| Compound | Functional | Segregation energy from the bulk [eV] |
|---|---|---|
| P for Si in the film (site 1, with 2 Ti and 3 Si as neighbours) at a contact of amorphous Ti0.50Si0.50 on Si, wide sample 3 | PET-MAD (a learned potential, unrelaxed) | -0.406 |